Computed values

Crystal & Symmetry & Method & Result & measured \\
\hline
MgCl$_2$·4H$_2$O & Pbcn & r²SCAN+rVV10 & energy above hull 0.0 meV/atom; cohesive energy 3.66 eV/atom; density 1.76 g/cm³ & - \\
NbV3O8 & Cm & r²SCAN+U & mean electron mass 17.00 electron masses & - \\
γ-yttrium disilicate & P2$_1$/c & DFT (r2SCAN) & shear modulus 66.2 GPa; Young's modulus 172 GPa; Poisson ratio 0.30; density 4.05 g/cm³; hydrostatic bulk modulus 142 GPa; universal anisotropy index 1.1 & shear modulus 61 GPa (γ, ceramic), Young's modulus 155 GPa (γ, ceramic), Poisson's ratio 0.27 (γ, ceramic), density 4.04 g/cm³ (γ, theoretical density), bulk modulus 112 GPa (γ, ceramic) \\
Li2Ca3Al & P-3m1 & DFT (r2SCAN) & interband ε2 (0.5 eV) 82; interband ε2 (0.75 eV) 44; interband ε2 (1 eV) 20; interband ε2 (1.25 eV) 13; interband ε2 (1.5 eV) 9.3; interband ε2 (2 eV) 6.5 & - \\